Computed values

Crystal & System & Theory & Remark & Electron barrier shift (positive for an increase in effective work function) [eV] \\
\hline
an N vacancy in a stack of monoclinic HfO2(010) between TiN(001) electrodes & in the electrode's outer plane at interface 1, at a site bonded to 5 Ti, 9.4×10¹³ per cm² & DFT-PBEsol & one site in one model; only its sign was checked against measurements & -0.06 \\